{"compound": "CaAgTi(PO₄)₃", "space_group": "R3c, #161", "method": "hybrid DFT (HSE06)", "theoretical bandgap [eV]": 2.09}